DFT results

With HSE06//r2SCAN+rVV10, we obtain for Si(100)-(2×1), with one H on each dimer atom, after adsorbing 0.8 HF per nm² (1.18 nm² cell) (remark: a rebuilt layer, which a real surface needn't reach; r2SCAN+rVV10 missed its lab check on level shifts) an E_v of the slab's upper half relative to E_vac of -5.63 eV and a lowest unoccupied eigenvalue of the upper half of the slab, aligned to the vacuum level of -3.74 eV. With HSE06//r2SCAN+rVV10, we obtain for GaN(0001), with OH on three in four of the top Ga atoms and H2O on the rest, after adsorbing 1.9 HCl per nm² (1.05 nm² cell) (remark: a rebuilt layer, which a real surface needn't reach; the polar slab has an unscreened field; the starting surface has a lower form) an E_v of the slab's upper half relative to E_vac of -7.77 eV and a lowest unoccupied eigenvalue of the upper half of the slab, aligned to the vacuum level of -3.45 eV. Calculations on the surface of amorphous Al2O3, initially clean, on which O atoms at an areal density of 9.9 nm⁻² have each been replaced with 2 F (1.11 nm² cell) with r2SCAN+rVV10 (remark: a rebuilt layer, which a real surface needn't reach; one patch of a glass that a learned potential made; the slab may be too thin) yield an E_v of the slab's upper half relative to E_vac of -9.13 eV and a lowest unoccupied eigenvalue of the upper half of the slab, aligned to the vacuum level of -4.01 eV. Calculations on the otherwise clean, siloxane-terminated (0001) surface of α-quartz SiO2 at an adsorbed HCl coverage of 7.0 nm⁻² (1.44 nm² cell) with HSE06//r2SCAN+rVV10 (remark: a rebuilt layer, which a real surface needn't reach) yield an E_v of the slab's upper half relative to E_vac of -8.89 eV and a lowest unoccupied eigenvalue of the upper half of the slab, aligned to the vacuum level of -1.44 eV. Calculations on AlN(10-10), with one NH2 on each top Al and one H on each top N, after replacing 2.2 NH2 per nm² by F (0.93 nm² cell) with HSE06//r2SCAN+rVV10 yield an E_v of the slab's upper half relative to E_vac of -6.51 eV and a lowest unoccupied eigenvalue of the upper half of the slab, aligned to the vacuum level of -1.21 eV. With r2SCAN+rVV10, we obtain for F-terminated bixbyite In2O3(111) (fluorinated, 3.4 bridging F nm⁻²) with an additional 4.5 HF nm⁻² adsorbed (1.78 nm² cell) (remark: a rebuilt layer, which a real surface needn't reach) an E_v of the slab's upper half relative to E_vac of -7.69 eV and a lowest unoccupied eigenvalue of the upper half of the slab, aligned to the vacuum level of -5.79 eV. With HSE06//r2SCAN+rVV10, we obtain for initially bare rutile TiO2(110), after adsorbing 3.5 HF per nm² (1.15 nm² cell) (remark: a rebuilt layer, which a real surface needn't reach; sensitive to the slab's thickness) an E_v of the slab's upper half relative to E_vac of -8.53 eV and a lowest unoccupied eigenvalue of the upper half of the slab, aligned to the vacuum level of -4.76 eV. With r2SCAN+rVV10, we obtain for fluorine-terminated rutile SnO2(110) (terminal F: 4.7 nm⁻², bridging F: 4.7 nm⁻²) after O → 2 F substitution at 1.6 sites/nm² (1.29 nm² cell) (remark: a rebuilt layer, which a real surface needn't reach; sensitive to the slab's thickness) an E_v of the slab's upper half relative to E_vac of -9.26 eV and a lowest unoccupied eigenvalue of the upper half of the slab, aligned to the vacuum level of -7.43 eV. With HSE06//r2SCAN+rVV10, we obtain for restructured a-Si3N4 with NH2 and NH groups after adsorption of 1.7 HCl molecules per nm² (1.16 nm² cell) (remark: a rebuilt layer, which a real surface needn't reach; one patch of a glass that a learned potential made) an E_v of the slab's upper half relative to E_vac of -6.30 eV and a lowest unoccupied eigenvalue of the upper half of the slab, aligned to the vacuum level of -1.06 eV. With HSE06//r2SCAN+rVV10, we obtain for the hydroxylated (111) surface of bixbyite Y2O3 with 3.1 bridging OH groups per nm², following adsorption of 2.1 HF per nm² (1.94 nm² cell) an E_v of the slab's upper half relative to E_vac of -5.59 eV and a lowest unoccupied eigenvalue of the upper half of the slab, aligned to the vacuum level of -0.91 eV. With HSE06//r2SCAN+rVV10, we obtain for Si0.5Ge0.5(100), with OH on each dimer's Si and H on its Ge, on alternate sides of the row, after replacing 2.4 OH per nm² by Cl (1.23 nm² cell) (remark: one random arrangement of the alloy; r2SCAN+rVV10 missed its lab check on level shifts) an E_v of the slab's upper half relative to E_vac of -5.65 eV and a lowest unoccupied eigenvalue of the upper half of the slab, aligned to the vacuum level of -3.88 eV. Calculations on an initially adsorbate-free β-Ga2O3(010) surface in a rearranged configuration, at an adsorbed HF loading of 5.1/nm² (1.37 nm² cell) with HSE06//r2SCAN+rVV10 (remark: a rebuilt layer, which a real surface needn't reach) yield an E_v of the slab's upper half relative to E_vac of -9.26 eV and a lowest unoccupied eigenvalue of the upper half of the slab, aligned to the vacuum level of -3.90 eV. With HSE06//r2SCAN+rVV10, we obtain for HfO2 (amorphous, initially bare) after O → S substitution at 0.8 nm⁻² (1.20 nm² cell) (remark: one patch of a glass that a learned potential made) an E_v of the slab's upper half relative to E_vac of -7.42 eV and a lowest unoccupied eigenvalue of the upper half of the slab, aligned to the vacuum level of -2.45 eV. Calculations on HBr-covered Ge(100), 3.1 molecules/nm² adsorbed on the clean p(2×2) buckled-dimer reconstruction (1.28 nm² cell) with r2SCAN+rVV10 (remark: this method missed its lab check on level shifts) yield an E_v of the slab's upper half relative to E_vac of -5.83 eV and a lowest unoccupied eigenvalue of the upper half of the slab, aligned to the vacuum level of -4.43 eV. Calculations on a rearranged form of amorphous Ta2O5 with OH, after adsorbing 1.6 HF per nm² (1.27 nm² cell) with r2SCAN+rVV10 (remark: one patch of a glass that a learned potential made) yield an E_v of the slab's upper half relative to E_vac of -7.39 eV and a lowest unoccupied eigenvalue of the upper half of the slab, aligned to the vacuum level of -3.60 eV. Calculations on the initially clean (100) surface of MgO after 0.7 O per nm² have each been replaced by 2 Cl (1.41 nm² cell) with r2SCAN+rVV10 yield an E_v of the slab's upper half relative to E_vac of -5.98 eV and a lowest unoccupied eigenvalue of the upper half of the slab, aligned to the vacuum level of -1.74 eV. With HSE06//r2SCAN+rVV10, we obtain for hydroxylated wurtzite ZnO(0001), with 5.6 bridging OH per nm², after replacing 3.7 OH per nm² by F (1.08 nm² cell) (remark: the polar slab has an unscreened field) an E_v of the slab's upper half relative to E_vac of -6.76 eV and a lowest unoccupied eigenvalue of the upper half of the slab, aligned to the vacuum level of -3.83 eV. Calculations on the InP(110) surface carrying 5.4 adsorbed hydrogen atoms per nm², with no adsorbates beforehand (1.47 nm² cell) with r2SCAN+rVV10 (remark: this method missed its lab check on level shifts) yield an E_v of the slab's upper half relative to E_vac of -5.07 eV and a lowest unoccupied eigenvalue of the upper half of the slab, aligned to the vacuum level of -3.53 eV. With r2SCAN+rVV10, we obtain for the initially bare amorphous InGaZnO4 surface at hydrogen coverage of 6.9 atoms nm⁻² (1.16 nm² cell) (remark: a rebuilt layer, which a real surface needn't reach; one patch of a glass that a learned potential made) an E_v of the slab's upper half relative to E_vac of -6.01 eV and a lowest unoccupied eigenvalue of the upper half of the slab, aligned to the vacuum level of -4.67 eV.